First-principles data

rhombohedral LaAlO3 (space group R-3c), ion: O, by: vacancy, directions: 3 by PBEsol (on a learned potential's structures, which DFT didn't relax again where its forces were small, with any size correction from that potential's own relaxations) -> Em (O vacancy, 3D) 0.78 eV
Mg₅VO₆ (space group C2/m) by r²SCAN+U (on a learned potential's structures, which DFT didn't relax again where its forces were small, with any size correction from that potential's own relaxations) (remark: here with no correction for the supercell's size) -> Em (O vacancy, 3D) 2.68 eV